Formula; System; Theory; Remark; Harmonic frequency shift on substituting ³⁰Si for ²⁸Si at a neighboring site 1.66 Å from the defect F atom [cm-1]
diamond cubic Si; F–C defect pair (Fᵢ–Cᵢ), charge -1, Cs symmetry, local vibrational mode: the 3rd highest of 3 found about its light atoms, mainly a stretch of Si-F; DFT-r2SCAN; further local modes may be missing; -8.4